Calculated properties

crystal	case	functional	length of the new Si-Cl bond in the product [Å]	length of the new Si-H bond in the product [Å]
(2×1)-reconstructed Si(100) carrying one Cl on every dimer atom	etch step (*Ge)(*Si)(*SiCl)SiCl + HCl(g) → (*Ge)(*Si)SiCl2 + *SiHCl (HCl breaking the Si-Si dimer bond; Ge in place of one of the site's Si neighbours), 1.18 nm² cell	r2SCAN+rVV10	2.06	1.50